Within r²SCAN, TcRuB4(101) surface (Pmmn) is found to have a work function of 4.81 eV.